formula; case; method; remark; thermodynamic transition level ε(+5/+4) relative to the valence band maximum of amorphous In2O3 [eV]
V_O with added N near the a-HfO2/a-In2O3 interface; 2.0 Å from interface 1 on the amorphous HfO2 side; DFT-HSE06; "one site in one model; the passivant doesn't stay bonded at the defect; the defect moves or rebonds away from this site; includes a wider rearrangement of the stack; this method missed its lab check"; 1.12